Simulation summary

* IrNTe (P21/c): DFT-PBEsol volume 15 Å3/atom